DFT results

Formula	Space group	Theory	Result
CsGaSe2	No. 15	r²SCAN, without spin-orbit coupling, over all directions	electron effective mass 0.82 m_e
rubidium metatitanate	No. 63	DD-r²SCANH with spin-orbit coupling	excess of the least direct gap over the band gap by DD-r2SCANH 0.10 eV
LiAl2PN4	No. 31	r2SCAN	magnetic moment 0.0 μB/atom
Zn16Sn15TeO48	No. 146	r²SCANh	formation energy -1.7 eV/atom